DFT results

Formula, Space group, System, Method, Remark, Result
α-cristobalite SiO₂(101) with 4.9 Q³ silanols/nm², -, "surface O atom (bonded to H, and to Si of the adsorbate; accepting an H bond from O, donating an H bond to O; 0.9 Å above the adsorbate-free surface's top heavy atom) beside reacted SiF2 (turned into F2HOSi (with OH from the slab, on Si)), coverage = 0.61/nm2", r2SCAN ΔSCF on r2SCAN+rVV10 geometries, "its lab check passed, but had no case like this; other products may be lower", O 1s core-electron binding energy (CEBE) from the adsorbate-free substrate's vacuum level on a scale anchored to one measured line 538.48 eV; O 1s binding energy shift relative to the substrate peak 0.51 eV; initial-state component of the O 1s binding energy shift with respect to the substrate line 0.21 eV; final-state contribution to the O 1s core-level shift relative to the substrate peak 0.30 eV
third transition state in the aqueous cleavage of the Zr-N bond of ZrF3-NHZr(OH)3 (a cluster model of the oxidised surface of a nitride of Zr) by H2O2 (keeping its O-O bond), -, "3 further explicit waters, etchant at 1 mol/L, a path on which the metal first binds the new group; at this point: Zr-O forms and Zr-N breaks", B3LYP-D4/C-PCM, -, Zr-N bond distance (bond to the leaving group) 3.506 Å; imaginary-mode frequency νi (magnitude) 93 cm^-1
adsorbed layer of Br atoms on Rh(111), -, periodic surface cell of 1.01 square nanometres, rev-vdW-DF2, -, "Φ(θ = 1.0 nm⁻²) 5.25 eV; adsorbate Bader charge, averaged over the adlayer, at 1.0 adsorbates/nm² -0.23 e; Φ(θ = 3.0 nm⁻²) 4.99 eV; adsorbate Bader charge, averaged over the adlayer, at 3.0 adsorbates/nm² -0.24 e; Φ(θ = 4.0 nm⁻²) 4.89 eV; adsorbate Bader charge, averaged over the adlayer, at 4.0 adsorbates/nm² -0.24 e"
the gas-phase dissociation Al(O)H → AlH + O, -, -, PBE0-D3(BJ)//ωB97X-D3(BJ), not checked against measurements, BDE(0 K) 5.02 eV
non-crystalline In–Ga–Zn oxide with [In]:[Ga]:[Zn] = 2:1:1, -, "In atom (bonded to 5 O; 3.92 Å from the defect) at an O vacancy (charge 0; the missing O was bonded to 1 In, 1 Ga and 1 Zn; nearest metals Ga at 1.5 Å, In at 1.9 Å, Zn at 2.5 Å, Ga at 3.4 Å and Zn at 3.5 Å)", LAK on r2SCAN geometries, "such values missed their lab check, which had only other elements; a learned potential made the glass; the sign means little, as η is near 1", ¹¹⁵In quadrupolar coupling constant C_Q 196 MHz
Cu₂Al₃, P3̄m1, Al self-interstitial (Alᵢ), RPBE + defect scattering theory, not checked against measurements, isotropic average of the dilute-limit defect resistivity per at.% 7.33 μΩ cm per at.%
rutile TiO₂, P4₂/mnm, "Cu at the Ti position (Cu_Ti), charge +2, spin 5/2, about C1 symmetry, nucleus: Cu with 6 O at 1.95 to 1.97 Å, part of the defect and with the most spin", DD-PBE0 on HSE06 geometries, "transition-metal guests' couplings missed their lab check; a lower, rearranged state exists; the orbital term is left out, and may be large", anisotropic part (A∥ − A_iso)/2 of the ⁶³Cu hyperfine interaction -4.79 MHz
a-Si₃N₄ with an areal density of 4.3 per nm² for NH₂ and 4.3 per nm² for NH, -, "reaction [C2H3O2]* + Ru(EtCp)(dmpd) → dmpd* + [C2H3O2]Ru(EtCp) (Ru(EtCp)(dmpd) = (2,4-dimethylpentadienyl)(ethylcyclopentadienyl)ruthenium) at a full inhibitor layer of acetic acid (bound by AcOH + NH2* → C2H3O2* + NH3; 4.3 per nm²), 1.16 nm² periodic slab model", optB88-vdW//r2SCAN+rVV10, "not checked against measurements; from a constrained structure, not a true saddle; its edge-sharing tetrahedra may be unusually reactive; one patch of a glass that a learned potential made; the slab has a lower form", ΔE‡ relative to the separated reactants 4.46 eV; activation barrier from the adsorbed state 5.66 eV
"Ru(0001), with a full layer of H in fcc hollows", -, "surface Ru atom (bonded to 2 H and 9 Ru, and to N of the adsorbate; level with the adsorbate-free surface's top heavy atom; one of 2 alike) beside intact adsorbed NO, coverage 0.99 per nm²", r2SCAN ΔSCF on r2SCAN+rVV10 geometries, a bond of the surface opens, "binding energy of the Ru 3d5/2 photoemission line (zero at the Fermi level, calibrated using one measured line) 279.81 eV; Ru 3d5/2 binding energy shift relative to the substrate peak -0.18 eV; initial-state component of the Ru 3d5/2 binding energy shift with respect to the substrate line -0.15 eV; final-state contribution to the Ru 3d5/2 core-level shift relative to the substrate peak -0.03 eV"
"reaction TiI₄(g) + 2 SiH₄(g) → TiSi₂(s) + 2 H₂(g) + 4 HI(g), per TiI₄ consumed", -, -, ωB97M(2) with measured sublimation enthalpies and rev-vdW-DF2's formation energy of the solid, the same calculation in ωB97M-V missed its lab check, reaction enthalpy at 298 K 2.10 eV
a free-standing (011) film of 8 cation layers cut from polar orthorhombic (Pca21) HfO2, -, "polar axis c, with 4 H2O taken up on each face and 1 × (H⁺ taken off on the positive face and H⁺ added on the negative face) per 37 Å² cell", r2SCAN+rVV10, not checked against measurements, mean Bader charge of H2O bound to no cations (at the polarization's negative face) 0.00 e; mean bond distance to the cation for 1-coordinate H₂O on the negatively polarised face 2.35 Å; Bader charge averaged over H₂O species bonded to 1 cation at the surface with negative bound charge 0.00 e
gas-phase reaction PtHMe(cod) → Pt(cod) + CH4, -, "cod: 1,5-cyclooctadiene", transition-state theory on CCSD(T)//PBE0-D3(BJ), not checked against measurements; the saddle lies below the separated products, decadic logarithm of k∞ in s⁻¹ at a temperature of 200 °C 0.2; decadic logarithm of k∞ in s⁻¹ at a temperature of 300 °C 3.2; decadic logarithm of k∞ in s⁻¹ at a temperature of 400 °C 5.0
4H-SiC, -, "H–S defect pair (Hᵢ–S_C), 4H polytype, charge +1, Cs symmetry, local vibrational mode: the 3rd highest of 3", RPBE at r2SCAN's lattice, -, wave number within the harmonic approximation 1278 cm^-1
Li₂La₂Ge₃, Cmcm, "geometry optimized at the r²SCAN level, axis convention a < c < b", r2SCAN+SOC, -, ballistic conductance per unit area across the (111) plane 0.107 ×10¹⁵ S/m²
"bare NiSi(010), in the setting Pnma, whose b is the shortest axis", -, "F atom (bonded to W; F-W 1.87 Å) of intact adsorbed WF6, coverage 0.89 per nm²", PBEsol ΔSCF on r2SCAN+rVV10 geometries, "its lab check passed, but had no case like this; the thin slab distorts; the surface is metastable, as it has a lower form; partly dissociated, with a bond stretched by over 18%; at best metastable, as a reacted form is lower", "binding energy of the F 1s photoemission line (zero at the Fermi level, calibrated using one measured line) 684.28 eV"
CO on Si(100)-(2×1) with each dimer atom capped by a single H, -, "adsorbed as the whole molecule, 0.85 per square nanometre", rev-vdW-DF2//r2SCAN+rVV10, "not checked against measurements; at best metastable, as a reacted form is lower in r2SCAN+rVV10", adsorption energy (negative if bound) -0.14 eV
interstitial C at the coincidence interface of IrAl(110) with Ta-terminated WC-type TaN(0001), -, "one solute atom per 1.14 nm², matched at 9:16 surface cells, rotated by 5.9°, TaN strained by -0.4% and -4.2%", GGA-PBEsol, "the same calculation in r2SCAN missed its lab check; an idealized interface, with no sites tried inside the TaN; the conductor would break within itself first", "free-surface minus interface segregation energy per solute atom (Rice-Wang, negative = embrittling), with the solute on the TaN fracture surface -0.61 eV"
gas-phase electron-impact dissociative ionization AlI + e⁻ → I⁺ + Al + 2e⁻, -, -, CCSD(T)//ωB97X-D3(BJ), not checked against measurements, 0 K thermochemical limit for the reaction 13.87 eV
Si3H8 adsorbed on Si-terminated CoSi2(111) precovered with 6.3 CH2CHCH2 per nm², -, 1.12 nm² cell, rev-vdW-DF2, the surface itself rearranges; the search may have missed a lower arrangement of the layer, net adsorbate charge (Bader partitioning of the electron density) 0.01 e; change in surface work function after adsorption 0.07 eV; wavenumber of the stiffest harmonic adsorbate mode 2170 cm^-1
Si–O bond cleavage by aqueous OH⁻ in the low-k organosilicate cluster model Si(CH₃)₂(OH)-OSi(OH)₃, -, "associative attack at 1 molar etchant, with 3 more water molecules included explicitly", r2SCAN-D4/SMD//B3LYP-D4, this method missed its lab check, "ΔG of the reactant complex vs. separated reactants (25 °C) -30.7 kJ/mol; activation free energy from the separated reactants to the first transition state (Si–O bond formation) at 25 °C 41.4 kJ/mol; free energy ΔG of the reaction intermediate referenced to infinitely separated reactants (adduct, 25 °C) 35.9 kJ/mol; ΔG_TS2 relative to the free reactants (Si-O breaking, T = 25 °C) 52.8 kJ/mol; product-complex free energy at 25 °C, referenced to the free reactants -13.2 kJ/mol"
Cu₂As, P4/nmm, "J ∥ [11̄0] on (110), single crystal, Fuchs-Sondheimer-type diffuse surfaces with p = 0", r2SCAN + a Boltzmann size-effect model, not checked against measurements; its bulk resistivity comes from a calculation that missed its lab check, resistivity of a 5 nm wide square wire at 295 K 29.2 μΩ-cm; resistivity of a 10 nm wide square wire at 295 K 20.3 μΩ-cm; resistivity of a 20 nm wide square wire at 295 K 16.0 μΩ-cm
gas-phase dissociative electron attachment e⁻ + Ag(CNMe) → Ag + CNMe⁻ (as loosely held pieces), -, CNMe: methyl isocyanide, r2SCAN-D4//ωB97X-D3(BJ), not checked against measurements, 0 K thermochemical limit for the reaction 0.56 eV
zincblende GeSi, -, "Na in an interstitial position (Naᵢ), ordered host, defect in charge state +1, excluding free-carrier scattering", HSE06 (partly with r2SCAN force constants) + T-matrix and Boltzmann transport, "the same calculation in r2SCAN missed its lab check on dopants that give free carriers; the real, disordered material conducts heat much less well", lattice thermal conductivity (LTC) with 1 × 10^17 defects/cm^3 at T = 300 K 133 W/m·K; 300 K lattice thermal conductivity at a defect density of 1E18 cm-3 132 W/m·K; phononic thermal conductivity at 300 K with 1 × 10¹⁹ defects per cubic centimetre 124 W/m·K; lattice contribution to the thermal conductivity at 300 K with 1 × 10²⁰ defects per cm³ 88.7 W/m·K; lattice part of the thermal conductivity at 300 K with 1 × 10²¹ defects per cm³ 41.5 W/m·K
a-Al₂O₃ (7.2 F/nm²), -, "surface Al atom (bonded to 2 F and O, and to C of the adsorbate; level with the adsorbate-free surface's top heavy atom) beside reacted InMe3 (split into C2H6In (on F) and CH3 (on Al)), coverage = 0.90/nm2", r2SCAN ΔSCF on r2SCAN+rVV10 geometries, "its lab check passed, but had no case like this; one small patch, and a learned potential made the glass; the surface is metastable, as it has a lower form; other products may be lower", Al 2p3/2 binding energy shift relative to the substrate peak 0.02 eV; initial-state component of the Al 2p3/2 binding energy shift with respect to the substrate line -0.41 eV; final-state contribution to the Al 2p3/2 core-level shift relative to the substrate peak 0.43 eV
N/HfN(100) adlayer system with atomic N on the mixed Hf/N termination, -, periodic surface cell of 1.03 square nanometres, harmonic free energies on rev-vdW-DF2, "not checked against measurements; rough, and ignores reactions", coverage in equilibrium with 10 Pa of N₂ at 200 °C 0.0 per nm²; coverage in equilibrium with 10 Pa of N₂ at 300 °C 0.0 per nm²; coverage in equilibrium with 10 Pa of N₂ at 400 °C 0.0 per nm²
clean (110) surface of molybdenum, -, "reaction Hf(NMe2)4 → Hf(NMe2)3* + NMe2* (Hf(NMe2)4 = tetrakis(dimethylamido)hafnium) at a full inhibitor layer of pyridine (bound by pyridine → C5H4N* + ½ H2; 4.6 per nm²), less one molecule per cell,, 1.54 nm² periodic slab model", r2SCAN+rVV10, not checked against measurements, "ΔE‡ relative to the separated reactants 1.23 eV; activation barrier from the adsorbed state 1.95 eV; ETS(inhibited) − ETS(uninhibited), each at its best site 4.43 eV; adsorbed-product state energy with respect to the isolated reactants -0.32 eV"
gaseous AsH2(NHtBu), -, name: (tert-butylamino)arsine, PBE0-D3(BJ)//ωB97X-D3(BJ), not checked against measurements; the ion is at best metastable, first adiabatic ionization energy 7.73 eV
"natively oxidized Cu (modeled by Cu₂O(100), 5.6 μ-OH/nm²) vs amorphous SiO₂ (4.1 OH/nm²)", -, "initial uptake of MoCl5 after the inhibitor butanethiol (100 Pa; a layer with a one-molecule gap in each cell wherever it stays), precursor gas at 10 Pa", transition-state theory on optB88-vdW//r2SCAN+rVV10 (no better than guessing on published processes), "r2SCAN+rVV10 missed its lab check on sticking probabilities; first steps on ideal surfaces, not a film's selectivity; one patch of a glass that a learned potential made; the slab has a lower form; this approach missed its lab check on selectivity; uptake on SiO2 may be too low; uptake on oxidised Cu may be too low", log10(rate on oxidised Cu / rate on SiO₂) at 250 °C -3.9; log10(rate on oxidised Cu / rate on SiO₂) at 400 °C -3.8; log10(rate on oxidised Cu / rate on SiO₂) at 550 °C -3.3
amorphous In-Ga-Zn oxide (In:Ga:Zn = 4:1:1), -, "O atom (bonded to 3 In at 2.02 to 2.23 Å), defect-free, quenched sample 1", HSE06 on r2SCAN geometries, such values missed their lab check; a learned potential made the glass, C_Q(¹⁷O) 5.88 MHz
polar Pca2₁ ZrO₂ with cation-site Al and anion-site F fractions of 3.12% and 1.56% respectively, -, "fully relaxed, single Zr₃₁AlO₆₃F SQS", HSE, not checked against measurements, unit-cell edge length a 5.276 Å; unit-cell dimension along the b axis 5.045 Å; unit-cell edge c 5.080 Å
Al(acac) adsorbed on Ni(111), -, acac: acetylacetonate, rev-vdW-DF2, this method missed its lab check, "reaction energy to form it from solid aluminum and gaseous CH₄, H₂O and H₂ 2.14 eV"
polar Pca2₁ phase of ZrO₂ with 6.25 cat.% Y and compensating vacancies on 1.56% of O sites, -, "(111) film, -2% biaxial strain, one Zr₃₀Y₂O₆₃ SQS, lowest-barrier unconstrained switching path found, 32 f.u.", r2SCAN+rVV10, not checked against measurements, barrier height for polarization switching 23.6 meV per formula unit